First-principles data

monoclinic Au3Ag (#12), neutral hydrogen interstitial defect (H_{i}), Au-rich limit, 36-atom supercell
functional: DFT-PBEsol
defect formation enthalpy ΔHf: 0.69 eV

cubic BaSnO3 (#221)
functional: DFT-PBE
vL (polycrystal): 6.096 km/s
S-wave velocity of the polycrystalline material: 3.689 km/s
elastic-constant Debye temperature TD: 492.9 K
lab value: longitudinal speed of sound 6373 m/s, or 6.373 km/s (cubic, ceramic, about 95% dense, ultrasonic pulse-echo), transverse speed of sound 3333 m/s (cubic, single crystal, 298 K), Debye temperature 522 K (ceramic, from elastic constants, 95% dense, ultrasonic pulse-echo)